ordered Ta₁.₅Nb₀.₅Mo [P4/mmm, #123] by optB88-vdW => density of states within about 0.4 eV of the Fermi energy 0.982 states/eV per atom
Y₃MoO₆ [R3̄, #148] by SOGGA (remark: doubtful: the cells may be in different spin or electronic states, so their differences needn't come from the stated change) => density of states within about 0.4 eV of the Fermi energy 0.595 states/eV per atom
PuIn₂ [Cmmm, #65] by TASK (remark: not the ground state) => density of states within about 0.4 eV of the Fermi energy 1.406 states/eV per atom, largest on-site spin moment 5.612 Bohr magnetons
Cu3AlGa2Te6 [P31m] by DFT-r2SCAN => density of states within about 0.4 eV of the Fermi energy 0.219 states/eV per atom
Zr2IrCo [R-3m] by DFT-HSE06 => density of states within about 0.4 eV of the Fermi energy 0.335 states/eV per atom, largest on-site spin moment 1.850 Bohr magnetons
Mn₄Pd₄Pt₅ [I4/m, #87] by DFT-r2SCAN => density of states within about 0.4 eV of the Fermi energy 0.555 states/eV per atom, spin polarization around the Fermi energy 8.33 %, largest on-site spin moment 4.117 Bohr magnetons
In₃B₃N₄As₂ [Amm2, #38] by r2SCAN+D3(BJ) (remark: doubtful) => density of states within about 0.4 eV of the Fermi energy 0.173 states/eV per atom
CrGeO₄ [P4̄2₁m, #113], constrained to the MoGeO₄ lattice by TASK => density of states within about 0.4 eV of the Fermi energy 0.248 states/eV per atom, spin polarization around the Fermi energy 99.54 %, largest on-site spin moment 2.607 Bohr magnetons
HfNb2Pd15Si3 [Cmmm], -0.8% uniaxial strain along [010] by DFT-PBEsol => density of states within about 0.4 eV of the Fermi energy 0.611 states/eV per atom, strain-induced change in total energy 0.708 meV/atom, stress along the uniaxial loading direction (positive for tension) -1.865 GPa
MgAg2TeSe4 [Imma], Imma order with 46% unlike pairs by DFT-r2SCAN => density of states within about 0.4 eV of the Fermi energy 0.281 states/eV per atom
Co₂PdFe₉ [P4/mmm, #123] by DFT-r2SCAN => density of states within about 0.4 eV of the Fermi energy 0.508 states/eV per atom, spin polarization around the Fermi energy -49.45 %, largest on-site spin moment 2.956 Bohr magnetons
Ta₈Co₂AlGa [P422, #89] by HISS => density of states within about 0.4 eV of the Fermi energy 0.507 states/eV per atom
CoAl2SO8 [Cmmm], -1.6% biaxial strain in the (001) plane by DFT-PBEsol => density of states within about 0.4 eV of the Fermi energy 0.224 states/eV per atom, spin polarization around the Fermi energy -60.32 %, largest on-site spin moment 0.671 Bohr magnetons, average in-plane stress (tensile positive) -7.364 GPa
Zr₂TiPt₄Si₄ [Immm, #71], +2.4% strain along [010], no Poisson relaxation by DFT-PBEsol => density of states within about 0.4 eV of the Fermi energy 0.419 states/eV per atom, strain-induced change in total energy 8.527 meV/atom, stress along the uniaxial loading direction (positive for tension) 7.059 GPa
HfZr₂Zn₃ [P4/mmm, #123] by DFT-r2SCAN => density of states within about 0.4 eV of the Fermi energy 0.408 states/eV per atom
TiTa2W8 [C2/m] by vdW-DF-cx => density of states within about 0.4 eV of the Fermi energy 0.544 states/eV per atom